DFT results

At the r2SCAN+rVV10 level, C₁₂H₁₄BiBr₅N₂ [P2₁/c] shows an electron density of states mass of 4.2 m_e, an effective density of conduction states at 300 K of 2.2e+20 per cm³, a distance to the next conduction band of 0.00 eV, a hole mass of 1.1 m_e, a hole density of states mass of 2.2 m_e and an effective density of valence states at 300 K of 8e+19 per cm³.